CCCHCHCC adsorbed on the Mo(110) surface was studied in optB88-vdW//rev-vdW-DF2 (remark: the same calculation in rev-vdW-DF2 missed its lab check), where its formation energy (against CH4(g) and H2(g)) equals 5.04 eV. cyclo[CH(O)CHCHCHCH] adsorbed on Rh(111) precovered with 9.9 O per nm² (1.01 nm² surface supercell) was studied in optB88-vdW//rev-vdW-DF2 (remark: the same calculation in rev-vdW-DF2 missed its lab check on clean surfaces; the layer rearranges into a higher form than its reference, and a lower one may exist; the search may have missed a lower arrangement of the layer), where its formation energy (against H2O(g), CH4(g) and H2(g)) equals 6.75 eV and its change in adsorption energy from the clean surface (positive if weaker) equals 1.93 eV.